With r2SCAN, we obtain for Rb2VCl3F (space group Immm) (+0.8% uniaxial strain along [001]) (remark: not the ground state) a V/N of 25 A^3/atom. Calculations on InB$_3$As$_2$Sb$_2$ (space group R3m, rhombohedral) with HSE06 yield a V/N of 19 A^3/atom. With r2SCAN+SOC, we obtain for Sr2AlAu (space group Amm2) a V/N of 32 A^3/atom. Calculations on infinite-layer CaCuO$_2$ with MACE-MPA-0 (machine-learned potential) yield a V/N of 12 A^3/atom. With PET-MAD-S 1.6+D3(BJ) (machine-learned potential), we obtain for Cd2Hg3S5 (space group R3m) a V/N of 25 A^3/atom. Calculations on In$_4$NP$_3$ (space group R3m, rhombohedral) ((0001) plane strained biaxially by +3%) with GFN1-xTB (tight binding) yield a V/N of 25 A^3/atom. Calculations on the Ga-Sn compound Ga$_3$Sn (space group Pm-3m, cubic) with r2SCAN yield a V/N of 20 A^3/atom. Calculations on the Ti-Ru-Au compound Ti$_3$Ru$_2$Au (space group P4/mmm, tetragonal) with N12 yield a V/N of 15 A^3/atom. Calculations on MgCdZnO$_3$ (magnesium cadmium zinc oxide) (space group Cm, monoclinic) with r2SCAN yield a V/N of 13 A^3/atom. With HISS, we obtain for Be$_2$SnGeBi$_2$As$_2$ (space group C2, monoclinic) a V/N of 25 A^3/atom. With Stillinger-Weber (force field), we obtain for CdZn$_5$S$_4$Se$_2$ (space group P3m1, trigonal) a V/N of 22 A^3/atom. Calculations on MoNb$_4$N$_5$ (molybdenum niobium nitride) (space group P-6m2, hexagonal) with PET-MAD-S 1.6 (machine-learned potential) yield a V/N of 11 A^3/atom.